r²SCAN gives Ti2Ni2Pd in P4/mbm a DOS at EF of 0.55 per eV per atom.